First-principles data

| formula | space group | case | theory | remark | result |
|---|---|---|---|---|---|
| AlN(10-10), with one NH2 on each top Al and one H on each top N | - | adsorbed product of the step N-AlEt2* + N2H4 → N-AlEt(NHNH2)* + C2H6 (earlier: AlEt3 monomer binds at N-H and loses Et as C2H6), coverage 1.08 per nm² | r2SCAN on r2SCAN+rVV10 geometries | the product may have lower forms | ΔVL on adsorption with respect to the adsorbate-free substrate 0.11 eV |
| a-In-Ga-O (cation ratio In:Ga = 2:1) | - | O atom (of a hydroxyl; neighbours In at 2.19 Å (which has 6 O), In at 2.20 Å (6 O), In at 2.34 Å (4 O); H at 0.974 Å; 0.97 Å from the defect) at interstitial H (charge -1; as a hydroxyl; nearest metals In at 2.5 Å, Ga at 2.6 Å, In at 2.6 Å, In at 2.7 Å and In at 3.3 Å) | r²SCAN | not checked against measurements; a learned potential made the glass; metals trap two of the electrons, and in HSE06 such forms are almost never as stable as charge +1; without the cell's charged background, about 0.2 eV higher per unit of positive charge; with the core hole its sign may differ | O 1s XPS binding energy shift (initial-state approximation) referenced to the mean of all O sites in the defect-free film 0.38 eV; initial-state ΔBE(O 1s) vs. the same atom without the defect 0.02 eV |
| β-ZrF4(100) decorated with a single ZrF4 unit | - | added Zr atom (originally bonded to 6 F) carrying 2 CH3COO (the surface has 2 F fewer), surface area of 1.54 nm² per cell | r2SCAN+rVV10 | - | q_Bader(Zr) 2.84 e; total ligand charge from Bader analysis -1.23 e; displacement of the Zr atom away from the surface 0.20 Å; minimum Zr-surface bond length 2.12 Å; number of surface atoms still bonded to the Zr atom 3 |
| β-Si3N4(0001) with NH2 at 6.0 × 10¹⁴ cm⁻² and NH at 6.0 × 10¹⁴ cm⁻² | - | reaction B-N-H* + AlMe3 → B-N-AlMe2* + CH4 (next cycle's ligand exchange; following N-H* + BCl3 → N-BCl2* + HCl and then N-BCl2* + NH3 → N-BCl(NH2)* + HCl and then N-BCl(NH2)* + NH3 → N-B(NH2)2* + HCl; the grafted B is bonded to one NH of the surface), in-plane supercell area of 1.50 nm² | transition-state theory on r2SCAN+rVV10 | this method missed its lab check on barriers | base-10 logarithm of the forward reaction rate (s⁻¹ per vacant site) for the gaseous reactant at 1 Torr and 300 °C 1.8; base-10 logarithm of the forward reaction rate (s⁻¹ per vacant site) for the gaseous reactant at 1 Torr and 400 °C 1.4; base-10 log of the elementary-step rate constant, in s⁻¹, from the adsorbed initial state at 100 °C -1.5; base-10 log of the elementary-step rate constant, in s⁻¹, from the adsorbed initial state at 200 °C 1.6; base-10 log of the elementary-step rate constant, in s⁻¹, from the adsorbed initial state at 300 °C 3.6; base-10 log of the elementary-step rate constant, in s⁻¹, from the adsorbed initial state at 400 °C 5.0 |
| H-covered Si0.5Ge0.5(100) surface (2×1, 1 H on each dimer atom) | - | etch step (*Si)GeF3 + HF(g) + H2O(g) → *SiH + GeF4(g) + H2O(g) (HF breaking the last Ge-Si back bond, with H2O as the proton's relay; once the site has reacted with 2 HF), initial coordination shell of the reacting Ge: 3 F at 1.73, 1.75 and 1.75 Å plus 1 Si at 2.39 Å, scissile bond 2.39 Å, supercell area 1.22 nm² | r2SCAN+rVV10 | one random arrangement of the alloy | zero-point contribution to the activation barrier measured from the adsorbed reactant -0.10 eV; vibrational zero-point correction to the saddle-point energy relative to the infinitely separated reactants 0.07 eV; ZPVE correction to ΔE_coads of the two molecules in the pre-reaction state 0.17 eV |
| amorphous In-Ga-Zn-O (In:Ga:Zn = 1:2:1) | - | O atom (bonded to 3 Ga; 3.87 Å from the defect) at an O vacancy (charge 0; the missing O was bonded to 1 In, 1 Ga and 1 Zn; nearest metals Ga at 1.7 Å, In at 1.8 Å, Zn at 1.9 Å, Ga at 3.7 Å and In at 4.0 Å) | LAK on r2SCAN geometries | such values missed their lab check; a learned potential made the glass | C_Q(¹⁷O) 4.55 MHz |
| amorphous In-Ga-Zn-O (In:Ga:Zn = 1:4:1) | - | O atom (bonded to 3 Ga at 1.86 to 2.07 Å), undefected host, quenched structure no. 4 | r²SCAN | such values missed their lab check; a learned potential made the glass | C_Q(¹⁷O) 5.69 MHz; EFG asymmetry parameter η 0.11 |
| zircon (ZrSiO4) | - | substitutional vanadium impurity at the Si site, chemical potentials referenced to the elemental phases | rev-vdW-DF2 with HSE06 band edges | not checked against measurements | formation energy with the Fermi level at midgap 1.71 eV; most stable charge state with the Fermi level at midgap 1 e |
| amorphous In-Zn oxide (In:Zn = 1:3) | - | In atom (bonded to 6 O; 3.38 Å from the defect) at interstitial H (charge -1; as a hydroxyl; nearest metals In at 2.4 Å, In at 2.5 Å, Zn at 2.6 Å, Zn at 2.8 Å and In at 3.0 Å) | HSE06 on r2SCAN geometries | such values missed their lab check, which had only other elements; a learned potential made the glass; it may ionize in a larger cell; metals trap two of the electrons, and in HSE06 such forms are almost never as stable as charge +1 | C_Q(¹¹⁵In) -246 MHz |
| 2H-molybdenum disulfide | P63/mmc | C_S defect | DD-RSH-CAM | - | zero-phonon transition energy for hole capture by the q = -1 defect 0.69 eV; lattice relaxation energy for hole capture by the -1 charge state 0.09 eV; mean phonon energy Eph for capture of a hole by the -1 charge state 58 meV; Huang–Rhys factor (lower bound) for hole capture in the -1 charge state 1.5; classical energy barrier for hole capture by multiphonon emission at charge -1 1.02 eV; emission peak energy for radiative hole capture in charge state -1 0.60 eV |
| amorphous In-Zn oxide (In:Zn = 1:1) | - | In atom (bonded to 6 O; 3.43 Å from the defect) at interstitial H (charge +1; as a hydroxyl; nearest metals In at 2.6 Å, Zn at 2.6 Å, In at 2.6 Å, In at 2.7 Å and In at 3.2 Å) | HSE06 on r2SCAN geometries | such values missed their lab check, which had only other elements; a learned potential made the glass | C_Q(¹¹⁵In) 147 MHz |
| a-Ga-Zn-O (cation ratio Ga:Zn = 2:1) | - | Ga atom (neighbours O at 1.83, 1.85, 1.88 and 1.91 Å; nearest metal Ga at 2.90 Å; 1.93 Å from the defect) at an O vacancy (charge +2; the missing O was bonded to 2 Ga and 1 Zn; nearest metals Zn at 1.9 Å, Ga at 1.9 Å, Ga at 3.0 Å, Zn at 3.3 Å and Ga at 3.5 Å) | LAK ΔSCF on r2SCAN geometries | not checked against measurements; a learned potential made the glass; without the cell's charged background, about 0.2 eV higher per unit of positive charge | Ga 2p core-level shift (CLS) from the mean Ga binding energy in the pristine film 0.86 eV |
| Pca2₁ Hf0.25Zr0.75O2 with 6.25% Al on cation sites, compensated by vacancies on 1.56% of O sites | - | mechanically free, single Zr23Hf7Al2O63 SQS, monodomain, long axis as 1, polarization as 3, sign of P taken from the fluorite reference | HSE | not checked against measurements | elastic modulus C44 73 GPa; elastic modulus C55 50 GPa; elastic modulus C66 92 GPa |
| CoCl2(10-14) slab with one more CoCl2 unit | - | reaction Co* + NH3(g) → Co(NH3)* at the added Co atom (originally bonded to 4 Cl), surface area of 1.49 nm² per cell | r2SCAN+rVV10 | not checked against measurements | reaction energy of the ligand's uptake -1.73 eV |
| CH3CHOH adsorbed on Mo(110) precovered with 1.1 PhMe per nm² | - | 1.75 nm² cell | r2SCAN+rVV10//rev-vdW-DF2 | the same calculation in rev-vdW-DF2 missed its lab check on clean surfaces | formation energy taking CH4(g), H2O(g) and H2(g) as reference states 1.12 eV |
| reaction Ti(N(CH3)2)3Cp(g) + 2 SiHCl3(g) + 8 H2(g) → TiSi2(s) + 3 HCN(g) + 8 CH4(g) + 6 HCl(g) | - | - | RPBE//rev-vdW-DF2 | this method missed its lab check, putting depositions too far uphill | electronic contribution to the reaction energy 0.49 eV; thermodynamic driving force as ΔG of reaction at 200 °C, each gas at 1 bar -3.82 eV; thermodynamic driving force as ΔG of reaction at 300 °C, each gas at 1 bar -4.78 eV; thermodynamic driving force as ΔG of reaction at 400 °C, each gas at 1 bar -5.72 eV |
| oxygen vacancy (V_O) close to the interface of SnO(001) with amorphous Al2O3 | - | Al2O3 (amorphous), 3.8 Å in from interface 2, site with aluminum coordination 3, μe at the SnO valence band top, energy referred to O2 molecules | r2SCAN+rVV10 | one site in one model; not checked against measurements | formation energy for a defect charge of +1 7.44 eV; formation energy for a defect charge of 0 6.94 eV |
| SiC | P63mc | O on C's site at the C core of the Frank partial of vacancy type, 4H polytype, Burgers vector 1/4[0001], line along ⟨11-20⟩, fault plane (0001), lowest core structure found, one defect per 12.3 Å of line | r²SCAN | this method missed its lab check in Si | Eb to the dislocation (Eb > 0 attractive), EF − E_VBM = 0.57 eV 1.68 eV; Eb to the dislocation (Eb > 0 attractive), EF − E_VBM = 1.74 eV 3.33 eV |
| amorphous In-Ga-Zn-O (In:Ga:Zn = 3:2:1) | - | O atom (bonded to 4 In; 3.80 Å from the defect) at an O vacancy holding one H (charge -1; as H on metal; the missing O was bonded to 4 In; nearest metals In at 1.9 Å, In at 2.1 Å, In at 2.4 Å, In at 2.9 Å and Ga at 3.5 Å) | r²SCAN | such values missed their lab check; a learned potential made the glass; it may ionize in a larger cell; metals trap two of the electrons, and in HSE06 such forms are almost never as stable as charge +1 | C_Q(¹⁷O) 3.20 MHz; EFG asymmetry parameter η 0.75 |
| bare Pt(111) | - | Cl atom (in AlCl2; bonded to Al, and to Pt of the surface) of the adsorbed product of the step AlCl3 → AlCl2* + Cl*, coverage 0.94 per nm² | r2SCAN ΔSCF on r2SCAN+rVV10 geometries | its lab check passed, but had no case like this; the program warned about the relaxation's electronic state; the product may have lower forms | Cl 2p3/2 core-level binding energy (CLBE, Fermi-level reference, aligned to one measured peak) 198.08 eV |
| Ga2O3 (amorphous) | - | Ga atom (bonded to 5 O; 3.83 Å from the defect) at an O vacancy (charge +2; the missing O was bonded to 3 Ga; nearest metals Ga at 1.7 Å, Ga at 2.0 Å, Ga at 2.8 Å, Ga at 3.3 Å and Ga at 3.3 Å) | LAK on r2SCAN geometries | such values missed their lab check; a learned potential made the glass; includes a lasting rearrangement of the glass; the sign means little, as η is near 1 | C_Q(⁷¹Ga) -16.8 MHz |
| diamond-cubic germanium | - | (C_Ge + S_Ge) complex, at the measured lattice, charge +1, spin 1/2, about C3v symmetry, nucleus: Ge with 4 Ge at 2.45 Å, 7.49 Å from the atom with the most spin, mean of 3 alike | PBEsol on HSE06 geometries | the isotropic part lacks core polarization | ⁷³Ge Fermi contact hyperfine interaction -1.28 MHz; anisotropic ⁷³Ge hyperfine coupling constant b (A∥ = a + 2b) -0.47 MHz |
| clean GaN(10-10) surface with an adsorbed Mg_4 cluster | - | best structure from the search, no reaction with the substrate | GGA-PBEsol | the same calculation in r2SCAN+rVV10 missed its lab check; the intact adatom is only metastable | binding energy per atom relative to isolated adatoms (positive = bound) 0.07 eV |
| single Ag adatom on the Al(100) surface | - | - | transition-state theory on RPBE with r2SCAN+rVV10's prefactor | the same calculation in r2SCAN+rVV10 missed its lab check on barriers | single-path hopping rate in the most favorable direction at 25 °C 16000 s⁻¹; single-path hopping rate in the most favorable direction at 100 °C 730000 s⁻¹; single-path hopping rate in the most favorable direction at 250 °C 5.7e+07 s⁻¹; single-path hopping rate in the most favorable direction at 400 °C 6.4e+08 s⁻¹ |